DFT results

| formula | space group | method | density [g/cm³] | energy above competing phases [meV/atom] | cohesive energy [eV/atom] | states at Fermi level [per eV per atom] |
|---|---|---|---|---|---|---|
| tetragonal Ir₂Be₂Zn | I4/mmm, #139 | r2SCAN | 13.60 | 45 | 5.15 | 0.33 |